First-principles data

HSE06 + one-dimensional multiphonon theory gives the Hf_Al–Vac_N pair in 2H-aluminum nitride (spin state with total moment 1 μB for defect charge +1 and 2 μB for defect charge 0) (remark: other routes probably dominate; such values missed their lab check badly, and real capture can be far faster) a direct multiphonon electron capture cross-section at 300 K, charge state +1 of 8.7e-22 cm², a direct multiphonon electron capture cross-section at 150 K, charge state +1 of 5.5e-22 cm², a direct multiphonon electron capture cross-section at 450 K, charge state +1 of 2.5e-21 cm², an electron capture coefficient Cn at 300 K by direct multiphonon capture, initial charge state +1 of 1.8e-14 cm³/s and an activation energy of the electron capture cross-section near 300 K, charge state +1 of 0.05 eV.
HSE06 + one-dimensional multiphonon theory gives O_N in sinoite (disilicon dinitride oxide) (total magnetic moment 1 μB for q = 0 and 0 μB for q = -1, metastable configuration at q = -1) (remark: one charge is never the lowest (negative U); such values missed their lab check badly, and real capture can be far faster) a direct multiphonon electron capture cross-section at 300 K, charge state 0 of 9.6e-15 cm², a direct multiphonon electron capture cross-section at 150 K, charge state 0 of 1.1e-14 cm², a direct multiphonon electron capture cross-section at 450 K, charge state 0 of 1e-14 cm², an electron capture coefficient Cn at 300 K by direct multiphonon capture, initial charge state 0 of 1.7e-07 cm³/s and an activation energy of the electron capture cross-section near 300 K, charge state 0 of 0.00 eV.
HSE06 + one-dimensional multiphonon theory predicts that Sr_Hf in HZO (HfZrO4) (Pc) (spin state with total moment 1 μB for defect charge +1 and 0 μB for defect charge 0) (remark: the same atoms are lower as another defect; the host also self-traps holes; from an extrapolated curve; such values missed their lab check badly, and real capture can be far faster) has a σp(T = 300 K) for direct multiphonon capture of a hole at a defect of charge 0 of 3.4e-15 cm², a σp(T = 150 K) for direct multiphonon capture of a hole at a defect of charge 0 of 3.2e-15 cm², a σp(T = 450 K) for direct multiphonon capture of a hole at a defect of charge 0 of 3.5e-15 cm², a direct multiphonon hole capture coefficient at 300 K for the defect in charge state 0 of 2.5e-08 cm³/s and an activation energy of the hole capture cross section near 300 K for charge state 0 of 0.00 eV.
DD-r2SCAN + one-dimensional multiphonon theory with HSE06 coupling predicts that the F_O–Vac_In pair in bixbyite indium oxide (Ia-3) (6-fold O-coordinated In site, mean distance 2.19 Å, total magnetic moment 2 μB for q = +2 and 1 μB for q = +1) (remark: the same atoms are lower as another defect; other routes probably dominate; such values missed their lab check badly, and real capture can be far faster) has a direct multiphonon electron capture cross-section at 300 K, charge state +2 of 2e-17 cm².
DD-r2SCAN + one-dimensional multiphonon theory with HSE06 coupling predicts that the Si_Ga–Vac_In pair in monoclinic IGZO (InGaZnO4) (P2/m) (ordered cation arrangement, at the In site with 6 O nearest neighbours, mean distance 2.19 Å, net magnetization 2 μB in charge state 0 and 1 μB in charge state -1) (remark: one charge is never the lowest (negative U); the same atoms are lower as another defect; from an extrapolated curve; near or past the s-wave limit, so it only shows fast capture; such values missed their lab check badly, and real capture can be far faster) has a σp(T = 300 K) for direct multiphonon capture of a hole at a defect of charge -1 of 2.7e-14 cm².
HSE06 + one-dimensional multiphonon theory predicts that the Ba_Hf–Vac_O pair in monoclinic hafnium oxide (3-fold Hf-coordinated O site, mean distance 2.08 Å, total magnetic moment 0 μB for q = 0 and 1 μB for q = -1) (remark: from an extrapolated curve; such values missed their lab check badly, and real capture can be far faster) has a direct multiphonon electron capture cross-section at 300 K, charge state 0 of 5e-15 cm², a direct multiphonon electron capture cross-section at 150 K, charge state 0 of 6.7e-15 cm², a direct multiphonon electron capture cross-section at 450 K, charge state 0 of 4.1e-15 cm², an electron capture coefficient Cn at 300 K by direct multiphonon capture, initial charge state 0 of 4.7e-08 cm³/s and an activation energy of the electron capture cross-section near 300 K, charge state 0 of -0.01 eV.
r2SCAN + one-dimensional multiphonon theory with HSE06 coupling predicts that the S_O–H_i pair in alpha-quartz silica (total magnetic moment 1 μB for q = 0 and 0 μB for q = -1, metastable configuration at q = 0) (remark: one charge is never the lowest (negative U); such values missed their lab check badly, and real capture can be far faster) has a direct multiphonon electron capture cross-section at 300 K, charge state 0 of 3.3e-23 cm².
HSE06 + one-dimensional multiphonon theory gives Ti_i in zinc-blende gallium arsenide (spin state with total moment 2 μB for defect charge +2 and 3 μB for defect charge +1) (remark: from an extrapolated curve; other routes probably dominate; depends on where the coupling is taken; such values missed their lab check badly, and real capture can be far faster) a σp(T = 300 K) for direct multiphonon capture of a hole at a defect of charge +1 of 1.4e-23 cm², a σp(T = 450 K) for direct multiphonon capture of a hole at a defect of charge +1 of 4.6e-22 cm², a direct multiphonon hole capture coefficient at 300 K for the defect in charge state +1 of 2.1e-16 cm³/s and an activation energy of the hole capture cross section near 300 K for charge state +1 of 0.23 eV.
HSE06 + one-dimensional multiphonon theory gives C on O's site next to interstitial H in α-Al2O3 (R-3c) (net spin 1 μB at charge -2 and 0 μB at charge -3) (remark: one charge is never the lowest (negative U); the pair isn't bound at some charges; the carrier changes its orbital on the way; from an extrapolated curve; other routes probably dominate; such values missed their lab check badly, and real capture can be far faster) a σp(T = 300 K) for direct multiphonon capture of a hole at a defect of charge -3 of 5.4e-24 cm², a σp(T = 150 K) for direct multiphonon capture of a hole at a defect of charge -3 of 1.4e-24 cm², a σp(T = 450 K) for direct multiphonon capture of a hole at a defect of charge -3 of 4.6e-23 cm², a direct multiphonon hole capture coefficient at 300 K for the defect in charge state -3 of 4.3e-17 cm³/s and an activation energy of the hole capture cross section near 300 K for charge state -3 of 0.11 eV.
r2SCAN + one-dimensional multiphonon theory with HSE06 coupling gives Vac_Mg in cubic magnesium oxide (MgO) (Fm-3m) (spin state with total moment 1 μB for defect charge -1 and 0 μB for defect charge -2) (remark: less sure for a partly filled level; from an extrapolated curve; near or past the s-wave limit, so it only shows fast capture; such values missed their lab check badly, and real capture can be far faster) a σp(T = 300 K) for direct multiphonon capture of a hole at a defect of charge -2 of 9.9e-14 cm².
DD-r2SCAN + one-dimensional multiphonon theory with HSE06 coupling gives Mg_Ti in anatase (titanium dioxide) (spin state with total moment 1 μB for defect charge +1 and 0 μB for defect charge 0) (remark: the same atoms are lower as another defect; the host also self-traps holes; from an extrapolated curve; such values missed their lab check badly, and real capture can be far faster) a σp(T = 300 K) for direct multiphonon capture of a hole at a defect of charge 0 of 8.7e-15 cm².
r2SCAN + one-dimensional multiphonon theory with HSE06 coupling predicts that the Zr_Ga–Vac_O pair in monoclinic gallium oxide (CN(Ga site) = 6 O at 2.00 Å on average, CN(O site) = 3 Ga at 1.87 Å on average, total moment 1 μ_B in the +2 charge state and 0 μ_B in the +1 charge state, using the metastable structure of the +2 charge state) (remark: one charge is never the lowest (negative U); the pair isn't bound at some charges; other routes probably dominate; such values missed their lab check badly, and real capture can be far faster) has a direct multiphonon electron capture cross-section at 300 K, charge state +2 of 1.1e-14 cm².
HSE06 + one-dimensional multiphonon theory gives the F_C–Vac_C pair in 4H-silicon carbide (C_k–C_k site pair, M(q = +3) = 0 μ_B, M(q = +2) = 1 μ_B, with the q = +3 state metastable) (remark: the repulsion is overstated; such values missed their lab check badly, and real capture can be far faster) a σp(T = 300 K) for direct multiphonon capture of a hole at a defect of charge +2 of 1.2e-20 cm², a σp(T = 150 K) for direct multiphonon capture of a hole at a defect of charge +2 of 3.6e-22 cm², a σp(T = 450 K) for direct multiphonon capture of a hole at a defect of charge +2 of 7.5e-20 cm², a direct multiphonon hole capture coefficient at 300 K for the defect in charge state +2 of 1.1e-13 cm³/s and an activation energy of the hole capture cross section near 300 K for charge state +2 of 0.12 eV.
r2SCAN + one-dimensional multiphonon theory with HSE06 coupling predicts that Cr on B's site in BN (F-43m) (net spin 2 μB at charge +1 and 3 μB at charge 0) (remark: from an extrapolated curve; other routes probably dominate; such values missed their lab check badly, and real capture can be far faster) has a direct multiphonon electron capture cross-section at 300 K, charge state +1 of 7.5e-21 cm².
DD-r2SCAN + one-dimensional multiphonon theory with HSE06 coupling gives N on O's site in monoclinic ZrO2 (P21/c) (on the O site with 3 Zr neighbours at a mean 2.09 Å, net spin 1 μB at charge +2 and 0 μB at charge +1, in a metastable form at charge +1) (remark: it has rearranged away from the named sites; one charge is never the lowest (negative U); other routes probably dominate; depends on where the coupling is taken; such values missed their lab check badly, and real capture can be far faster) a direct multiphonon electron capture cross-section at 300 K, charge state +2 of 3.2e-24 cm².
HSE06 + one-dimensional multiphonon theory predicts that the As_Ge–Bi_Ge pair in germanium-I (spin state with total moment 0 μB for defect charge +2 and 1 μB for defect charge +1) (remark: one charge is never the lowest (negative U); the pair isn't bound at some charges; other routes probably dominate; such values missed their lab check badly, and real capture can be far faster) has a σp(T = 300 K) for direct multiphonon capture of a hole at a defect of charge +1 of 3.1e-18 cm², a σp(T = 150 K) for direct multiphonon capture of a hole at a defect of charge +1 of 1.9e-19 cm², a σp(T = 450 K) for direct multiphonon capture of a hole at a defect of charge +1 of 8.1e-18 cm², a direct multiphonon hole capture coefficient at 300 K for the defect in charge state +1 of 5.9e-11 cm³/s and an activation energy of the hole capture cross section near 300 K for charge state +1 of 0.08 eV.
HISS + one-dimensional multiphonon theory with HSE06 coupling predicts that Vac_Ti in tetragonal strontium titanate (I4/mcm) (total magnetic moment 0 μB for q = 0 and 1 μB for q = -1, metastable configuration at q = 0) (remark: a lower electronic state was found; one charge is never the lowest (negative U); depends on the cell's size; may include a distortion of the host itself; other routes probably dominate; such values missed their lab check badly, and real capture can be far faster) has a σp(T = 300 K) for direct multiphonon capture of a hole at a defect of charge -1 of 8.5e-19 cm².
DD-r2SCAN + one-dimensional multiphonon theory with HSE06 coupling gives the O_N–H_i pair in beta-silicon nitride (at the N site with 3 Si neighbors (average distance 1.73 Å), spin moment 1 μB in the -1 charge state and 0 μB in the -2 charge state, with the -2 charge state in a metastable structure) (remark: one charge is never the lowest (negative U); a lower electronic state was found; the pair isn't bound at some charges; such values missed their lab check badly, and real capture can be far faster) a direct multiphonon electron capture cross-section at 300 K, charge state -1 of 2.4e-19 cm².
HSE06 + one-dimensional multiphonon theory predicts that Bi_Zn in wurtzite zinc oxide (P63mc) (spin state with total moment 1 μB for defect charge +2 and 0 μB for defect charge +1) (remark: other routes probably dominate; such values missed their lab check badly, and real capture can be far faster) has a direct multiphonon electron capture cross-section at 300 K, charge state +2 of 4.4e-19 cm², a direct multiphonon electron capture cross-section at 150 K, charge state +2 of 8.7e-20 cm², a direct multiphonon electron capture cross-section at 450 K, charge state +2 of 3.3e-18 cm², an electron capture coefficient Cn at 300 K by direct multiphonon capture, initial charge state +2 of 1e-11 cm³/s and an activation energy of the electron capture cross-section near 300 K, charge state +2 of 0.11 eV.
DD-r2SCAN + one-dimensional multiphonon theory with HSE06 coupling predicts that Nb_In in ZB indium phosphide (spin state with total moment 1 μB for defect charge +1 and 2 μB for defect charge 0) (remark: from an extrapolated curve; other routes probably dominate; such values missed their lab check badly, and real capture can be far faster) has a σp(T = 300 K) for direct multiphonon capture of a hole at a defect of charge 0 of 7.3e-23 cm².
HISS + one-dimensional multiphonon theory with HSE06 coupling gives As on N's site next to F on N's site in wurtzite GaN (P63mc) (net spin 1 μB at charge +1 and 0 μB at charge 0) (remark: one charge is never the lowest (negative U); near or past the s-wave limit, so it only shows fast capture; such values missed their lab check badly, and real capture can be far faster) a direct multiphonon electron capture cross-section at 300 K, charge state +1 of 2.7e-13 cm².
DD-r2SCAN + one-dimensional multiphonon theory with HSE06 coupling predicts that vanadium incorporated on the La sublattice in hexagonal lanthanum oxide (P-3m1) (spin state with total moment 1 μB for defect charge +1 and 2 μB for defect charge 0) (remark: from an extrapolated curve; other routes probably dominate; depends on where the coupling is taken; such values missed their lab check badly, and real capture can be far faster) has a direct multiphonon electron capture cross-section at 300 K, charge state +1 of 3.6e-17 cm².
DD-r2SCAN + one-dimensional multiphonon theory with HSE06 coupling predicts that the H_i–O_i pair in zinc-blende SiGe (F-43m) (ordered alloy, total magnetic moment 1 μB for q = 0 and 0 μB for q = -1) (remark: one charge is never the lowest (negative U); from an extrapolated curve; near or past the s-wave limit, so it only shows fast capture; such values missed their lab check badly, and real capture can be far faster) has a σp(T = 300 K) for direct multiphonon capture of a hole at a defect of charge -1 of 2.5e-13 cm².
HISS + one-dimensional multiphonon theory with HSE06 coupling gives Mg on Ge's site in α-quartz GeO2 (P3121) (net spin 1 μB at charge +1 and 0 μB at charge 0) (remark: it has rearranged away from the named sites; the same atoms are lower as another defect; from an extrapolated curve; such values missed their lab check badly, and real capture can be far faster) a σp(T = 300 K) for direct multiphonon capture of a hole at a defect of charge 0 of 5.4e-17 cm².